Computed values

## RbV12S4 (Cmmm, no. 65)
r²SCAN results
volume per atom: 16 Å³ per atom

## CsAlW2O8 (R-3m, no. 166)
r²SCAN results
volume per atom: 20 Å³ per atom

## U4Hf3P8 (R-3m, no. 166)
r²SCAN results
volume per atom: 21 Å³ per atom

## RuC2O2Cl2 (C2/c, no. 15)
r²SCAN results
volume per atom: 19 Å³ per atom

## RbAg2Se2 (P-3m1)
r²SCAN results
volume per atom: 27 Å³ per atom

## Ti2Ge2SbTe (P4/nmm)
r²SCAN results
volume per atom: 20 Å³ per atom

## GaAlSe3 (R3m, no. 160)
r2SCAN+rVV10 results
volume per atom: 23 Å³ per atom

## CsNa4Ca2Lu9O18 (C2/m, no. 12)
r²SCAN results
volume per atom: 16 Å³ per atom

## CsRbW3Tc3Sb3Se3 (P21/m, no. 11)
r2SCAN+rVV10 results
volume per atom: 26 Å³ per atom

## Hf9Ge5 (I4/mcm, no. 140), no spin
r²SCAN results
volume per atom: 19 Å³ per atom

## Na2LiSi2B6 (P-3m1, no. 164)
r²SCAN results
volume per atom: 13 Å³ per atom

## Pd4VMo7N6 (P-6m2)
r²SCAN results
volume per atom: 12 Å³ per atom